Computed values

| Compound | Space group | Theory | Least plasma energy over polarisations [eV] | Share of sunlight that a flat surface absorbs [%] | Transmittance of daylight through a film 200 nm thick [%] | Reflectance at 633 nm [%] | Plasmonic quality −ε1/ε2 at 633 nm | Contrast of the reflectance between polarisations at 633 nm [points] |
|---|---|---|---|---|---|---|---|---|
| NbSe4 | Pccm, no. 49 | r2SCAN meta-GGA | 0.66 | 75 | 11 | 22 | 0.00 | 10 |